Computed values

| Compound | Symmetry | Case | Functional | Result | measured |
|---|---|---|---|---|---|
| HfSeTe | P-3m1 | on the lattice of MoSeTe | PBE | density of states within about 0.2 eV of the Fermi energy 0.762 states/eV per atom | - |
| 33R-SiC | R3m | - | PBEsol | ΔEf -0.27 eV per atom | SiC (cubic, beta, F-43m): formation enthalpy -65.3 kJ/mol (298.15 K) |